Simulation summary

r2SCAN+rVV10 run on amorphous SiO2 of low density, reaction Si-O + H2O → Si-OH + H-O of one molecule with one Si-O bond, at one 1.61 Å bond picked as typical, with the attacked Si bonded to 4 O, and the leaving O to 2 Si at an angle of 146° to the bond (remark: barely checked against measurements; the glass is a bond-switching model; probably about 0.2 eV too low, to judge by coupled cluster on molecules) finished: TS energy (relative to the isolated molecule and bare glass) = 1.18 eV, reaction barrier measured from the molecule's most stable state beside the bond = 1.58 eV